First-principles data

Within r2SCAN, antiperovskite Mg3SbN is found to have a compression modulus of 86 GPa.